Calculated properties

1. TiAl4 (R-3m): PW91 DOS within ~0.2 eV of EF 0.583 states/eV per atom
2. Al2CS (R3m, No. 160): GGA-PBE (remark: doubtful: it includes the strain energy of another functional's geometry) formation energy per atom 0.04 eV atom⁻¹